Simulation summary

- RhSi (space group Pnma), Ni on Rh's site, rich limits set by the pure elements or spontaneous vacancies, ignoring other compounds: PBEsol on r²SCAN geometries (remark: not checked against measurements) heat of solution of bulk nickel at the Rh-rich limit 0.72 eV, heat of solution of bulk nickel at the Si-rich limit -1.05 eV
- amorphous Ga-Zn mixed oxide with a molar Ga-to-Zn ratio of 5:1, O atom (bonded to 2 Ga and 2 Zn; 2.85 Å from the defect) at an O vacancy holding one H (charge -1; as H on metal; the missing O was bonded to 3 Ga; nearest metals Ga at 1.6 Å, Ga at 2.1 Å, Ga at 2.2 Å, Zn at 3.2 Å and Ga at 3.6 Å): r²SCAN (remark: not checked against measurements; a learned potential made the glass; metals trap two of the electrons; without the cell's charged background, about 0.2 eV higher per unit of positive charge; with the core hole its sign may differ) ΔEB(O 1s, initial state) with respect to the pristine-film O average 0.01 eV, O 1s binding energy shift without final-state effects, relative to the same atom in the absence of the defect -0.10 eV
- Sn adatom on clean wz-ZnO(10-10), single-adatom limit: transition-state theory on r²SCAN+rVV10 (remark: this method missed its lab check on barriers; the adatom is metastable, as it's lower once it enters or rearranges the surface; assumes that the spin changes freely along the path; the prefactor is assumed, and may be tenfold off) adatom hop rate per path along the easy diffusion direction at 25 °C 9.9e+08 s⁻¹, adatom hop rate per path along the easy diffusion direction at 100 °C 6.6e+09 s⁻¹, adatom hop rate per path along the easy diffusion direction at 250 °C 5.7e+10 s⁻¹, adatom hop rate per path along the easy diffusion direction at 400 °C 1.9e+11 s⁻¹
- reaction Zr(MeCp)(CH3)* → Zr(CH3)* + (MeCp)* on Si-terminated ZrSi2(021) (axes c < a < b): r²SCAN+rVV10//rev-vdW-DF2 (remark: the same calculation in rev-vdW-DF2 missed its lab check; no saddle was found on the path) energy barrier of the proposed pathway from the adsorbed reactant 1.96 eV
- MoC (space group P-6m2), diffusion of interstitial Mn: PBEsol on r²SCAN geometries (remark: not checked against measurements) Em in the (001) plane 1.33 eV, Em (3D), upper bound 3.37 eV, transition-state solution energy of Mn, highest saddle, vs. elemental bulk Mn 7.13 eV
- B1 ZrN, substitutional Li on the Zr site: PBEsol (remark: not checked against measurements) V_rel -3.2 Å^3, strain derivative of the formation energy under tensile biaxial strain in the (001) plane 85 meV/%, strain derivative of the defect formation energy under uniaxial tension along [100] 36 meV/%
- SiC (space group F-43m), Li_i at the 90° Si-core Shockley partial, Burgers vector 1/6⟨112⟩, line along ⟨110⟩, glide plane (111), core structure: glide set, with the double-period reconstruction, one defect per 12.3 Å of line: dielectric-dependent r²SCAN hybrid on r²SCAN geometries (remark: the same calculation in r2SCAN missed its lab check in Si) segregation energy to the dislocation for charge state +1, sign chosen so that positive means attraction 0.49 eV
- Rh (space group Fm-3m), cleavage fracture on a (111) plane decorated with Pt_Rh substitutional defects, platinum sheet concentration 4.0/nm², equivalent to 1 in every 4 primitive planar cells, neutral supercell, split at an interlayer distance of 2.19 Å: PBEsol on rescaled r²SCAN geometries (remark: not checked against measurements; may be of another magnetic state) relaxed work of separation W_sep (both surfaces combined) 4.67 J m⁻²
- (101) surface of α-cristobalite SiO2 with a single-silanol density of 4.9 nm⁻², Cl atom (in C6H18BiClSbSi2; bonded to Bi; accepting an H bond from O) of the adsorbed product of the step O-BiCl2* + Sb(SiMe3)3 → O-BiCl(Sb(SiMe3)2)* + SiMe3Cl (earlier: BiCl3 binds at O-H and loses Cl as HCl), θ = 0.61 nm⁻²: r²SCAN ΔSCF on r²SCAN+rVV10 geometries (remark: not checked against measurements; the product may have lower forms) Cl 2p3/2 BE shift, initial-state part (reference: Cl bonded to Bi in gas-phase BiCl3) -0.50 eV
- reaction Si2Cl6* → 2 SiCl3* on Si-terminated IrSi(011) (axes b < a < c) precovered with 7.6 Cl per nm², lateral cell area: 1.57 nm²: RPBE//rev-vdW-DF2 (remark: the layer rearranges into a higher form than its reference, and a lower one may exist; only an estimate, as no saddle converged; the clean surface's value is doubtful; it binds differently on the clean surface) transition-state destabilization relative to the clean surface, both energies referenced to the gas (positive = less stable) 4.55 eV
- amorphous Ga-Zn mixed oxide with a molar Ga-to-Zn ratio of 1:5, O atom (bonded to 1 Ga and 3 Zn at 1.86 to 2.11 Å), quenched, defect-free, sample ID 3: HSE06 on r²SCAN geometries (remark: such values missed their lab check; a learned potential made the glass) ¹⁷O quadrupolar coupling constant C_Q -2.41 MHz
- the reaction AlH(EtCp)* → Al(EtCp)* + H* on Al/Ru-terminated RuAl(110): harmonic transition-state theory on r²SCAN+rVV10//rev-vdW-DF2 (remark: the same calculation in rev-vdW-DF2 missed its lab check on barriers; no saddle, as the path falls straight to the products; the slab's lower magnetic state isn't used) log10 of the backward rate constant in site⁻¹ s⁻¹ at 300 °C and unit coverages 11.0
- GaF3(01-12), fivefold site, reaction Ga* + 3 F* + 2 Zn(C2H5)2(g) → Ga vacancy + GaF(C2H5)2(g) + 2 ZnF(C2H5)(g) at a top Ga atom (originally bonded to 5 F), A = 2.01 nm² per surface cell: r²SCAN+rVV10 (remark: this method missed its lab check on which materials etch) overall energy of reaction per atom etched 3.87 eV
- the reaction SiHCl3* → SiCl3* + H* on Si-terminated tetragonal WSi2(112) precovered with 4.8 CH3 per nm², 1.24 nm² cell: optB88-vdW//rev-vdW-DF2 (remark: the same calculation in rev-vdW-DF2 missed its lab check on clean surfaces' barriers; the layer rearranges into a higher form than its reference, and a lower one may exist) energy barrier for the surface reaction from the adsorbed initial state 1.52 eV, ETS relative to the gas-phase reactant 1.14 eV
- NbOI2-type TaOFCl monolayer, F above / Cl below, undistorted form, lattice and atoms fully relaxed: LDA (remark: not checked against measurements; it has no polar well) relative energy vs. the polar state 0.0 meV per 8-atom cell
- pristine anatase TiO2(001), etch step *Ti + *OH + HBr(g) → *Ti-Br + H2O(g) (HBr turning OH into H2O; once the site has reacted with 1 HBr), A = 1.28 nm² per surface cell: RPBE//r²SCAN+rVV10 (remark: not checked against measurements; other bonds change too; the surface is metastable, as it has a lower form) reaction energy ΔE = E(separated products) − E(separated reactants), best site found 0.07 eV